Computed values

LAK run on Ba2InReO6 (space group Fm-3m) finished: net magnetic moment μ = 0.20 μB/atom
PBE run on monoclinic HfO2 (space group P21/c) finished: conduction-band effective mass = 1.44 m0
vdW-DF-C09 run on BaAl2ZrO6 (space group P4/mmm) finished: formation energy = -3.24 eV atom⁻¹
PBE run on CaCdF4 (space group R-3m), biaxial ε∥ = +2.25%, (10-10) plane finished: conduction-band effective mass = 0.57 m0
PBEsol run on α-WSi2 finished: electronic DOS in a window of about ±0.2 eV centered on the Fermi energy = 0.085 states/eV per atom
rev-vdW-DF2 run on Mo4SSeTe6 (space group Pm), -0.75% [010] uniaxial strain finished: longest S bond length in the first coordination shell = 2.436 Å, ⟨ε⊥⟩ = 0.159 %
PBEsol run on HfPtNi2Si4 (space group Pm) finished: crystal density = 9.023 g/cm^3, mean NN distance = 2.347 Å, a-axis length = 4.997 Å, cell length b = 3.518 Å, unit-cell parameter c = 6.335 Å, β (conventional cell) = 94.35 °
AM05 run on BaSrBi (space group Imm2), biaxial ε∥ = -3.6%, (100) plane finished: total energy per atom referenced to zero strain = 23.66 meV per atom, average in-plane normal stress (+ tensile, − compressive) = -2.711 GPa
MACE-MPA-0 (machine-learned potential) run on rock-salt ScS (space group Fm-3m) finished: B0 = 105 GPa
MACE-MPA-0 (machine-learned potential) run on C, two-dimensional crystal, biaxially strained in plane by -1% finished: total energy per atom referenced to zero strain = 5.453 meV per atom, average in-plane stress σ2D (+ tensile, − compressive) = -3.422 N/m
PBEsol run on Mn2Cu2GeSb (space group Pmm2), biaxial ε∥ = +1%, (100) plane finished: net magnetic moment μ = 0.91 μB/atom
PBEsol run on Cs3AgO (space group P63/mmc), (10-10) plane strained biaxially by -3%, remaining dimensions unchanged finished: lowest zone-center optical phonon frequency (negative if imaginary) = 21.65 1/cm, direction-averaged optical dielectric constant = 5.788, n_avg (long-wavelength limit, mean over directions) = 2.406
PBEsol run on Ni3Au3Sn2 (space group R-3m), biaxial ε∥ = +2%, (10-10) plane finished: electronic DOS in a window of about ±0.2 eV centered on the Fermi energy = 0.453 states/eV per atom, total energy per atom referenced to zero strain = 1.511 meV per atom, average in-plane normal stress (+ tensile, − compressive) = 1.162 GPa
PBE run on ZnGeSn2N4 (space group I-4) finished: electronic DOS in a window of about ±0.2 eV centered on the Fermi energy = 0.147 states/eV per atom
PBEsol run on NiCu5 (space group C2/m), -2.25% biaxial strain in the (001) plane finished: V/N = 10.8 Å^3/atom
LDA run on BiSbSTe2 (space group R3m) finished: Hill shear modulus = 24.51 GPa, isotropic Young's modulus in the Voigt–Reuss–Hill (VRH) scheme = 61.14 GPa, elastic constant C11 = 91.64 GPa, elastic constant C12 = 24.15 GPa, elastic constant C13 = 26.24 GPa, elastic constant C33 = 45.52 GPa